First-principles data

| formula | symmetry | case | method | hole mass (harmonic mean over directions) [m_e] |
|---|---|---|---|---|
| Cu2HgSiS2TeSe | P1, triclinic | (001) biaxial strain, ε = -3% | optPBE-vdW | 0.650 |